DFT results

r²SCAN+rVV10 predicts that the reaction O-H* + O-GeCl3* → (O)2GeCl2* + HCl (later ligand exchange; following O-H* + GeCl4 → O-GeCl3* + HCl; the grafted Ge is bonded to one O of the surface) on OH-covered a-SiO2 with 4.1 OH nm⁻² (periodic surface cell, 1.45 nm²) (remark: one patch of a glass that a learned potential made) has a Ge–O distance for the bond formed in the reaction, in the product of 1.72 angstrom.